{"compound": "tetragonal potassium niobium oxide", "method": "DFT-r2SCAN", "average Bader volume per K atom [Å3]": 15.8, "average Bader volume per Nb atom [Å3]": 9.1, "average Bader volume per O atom [Å3]": 13.3}
{"compound": "orthorhombic CaSn2Sb2", "space_group": "Cmcm, no. 63", "method": "r²SCAN+rVV10", "average Bader volume per Ca atom [Å3]": 14.8, "average Bader volume per Sn atom [Å3]": 27.6, "average Bader volume per Sb atom [Å3]": 35.1}
{"compound": "hexagonal scandium tellurite", "space_group": "P63/m, no. 176", "method": "DFT-r2SCAN", "average Bader volume per Sc atom [Å3]": 8.6, "average Bader volume per Te atom [Å3]": 22.4, "average Bader volume per O atom [Å3]": 16.7}
{"compound": "KMgAuSe2", "space_group": "Cmme", "method": "r²SCAN+rVV10", "average Bader volume per K atom [Å3]": 22.8, "average Bader volume per Mg atom [Å3]": 6.3, "average Bader volume per Au atom [Å3]": 28.2, "average Bader volume per Se atom [Å3]": 37.6}
{"compound": "orthorhombic Sr3Sn4", "space_group": "Immm, no. 71", "method": "DFT-r2SCAN", "average Bader volume per Sr atom [Å3]": 22.6, "average Bader volume per Sn atom [Å3]": 43.3}
{"compound": "monoclinic K2AcBiS4", "space_group": "P2/m, no. 10", "method": "r²SCAN+rVV10", "average Bader volume per K atom [Å3]": 21.4, "average Bader volume per Bi atom [Å3]": 23.0, "average Bader volume per Ac atom [Å3]": 24.6, "average Bader volume per S atom [Å3]": 34.9}
{"compound": "monoclinic LiReBr6", "space_group": "C2/m, no. 12", "method": "r²SCAN+rVV10", "average Bader volume per Li atom [Å3]": 3.8, "average Bader volume per Re atom [Å3]": 14.2, "average Bader volume per Br atom [Å3]": 33.1}
{"compound": "tetragonal Ba2ScAg3Bi4", "space_group": "P-4m2, no. 115", "method": "r²SCAN+rVV10", "average Bader volume per Ba atom [Å3]": 29.7, "average Bader volume per Sc atom [Å3]": 15.3, "average Bader volume per Ag atom [Å3]": 24.9, "average Bader volume per Bi atom [Å3]": 36.7}